When an O atom (bonded to 1 Ga and 3 Zn; 3.39 Å from the defect) at an O vacancy holding one H (charge +1; as H on metal; the missing O was bonded to 2 In and 2 Zn; nearest metals In at 2.2 Å, Zn at 2.3 Å, Zn at 3.2 Å, In at 3.3 Å and Ga at 3.5 Å) in amorphous InGaZnO4 with a low mass density of 5.24 g cm⁻³ is calculated with r2SCAN (remark: such values missed their lab check; a learned potential made the glass; includes a lasting rearrangement of the glass), the NQCC C_Q for ¹⁷O is -2.96 MHz and the asymmetry ηQ of the quadrupole coupling tensor is 0.16.